DFT results

* monoclinic Ba2GeAs2 (P21/c): r2SCAN+rVV10 shifted to the HSE06 gap index of refraction for 589 nm light polarized perpendicular to the bc-plane 3.29, refractive index nb at 589 nm 3.48, index of refraction for c-polarized light (589 nm) 4.29
* rhombohedral hafnium aluminum nitride (Hf6AlN) (R-3): r²SCAN imaginary dielectric function ε2 (interband only) at 3 eV 13, imaginary dielectric function ε2 (interband only) at 5 eV 6.9